DFT results

diamond cubic elemental silicon [Fd-3m], lattice vacancy (v_{Si}), charge -1, spin 1/2, about C2v symmetry, nucleus: Si with 4 Si at 2.36 to 2.37 Å, 6.12 Å from the atom with the most spin, mean of 2 alike / r2SCAN on HSE06 geometries (remark: not the lowest state that a search found; the ground state is unsure; the isotropic part lacks core polarization) / ²⁹Si a_iso -11.9 MHz / anisotropic HF interaction constant b for ²⁹Si (defined by A∥ = a + 2b) -1.81 MHz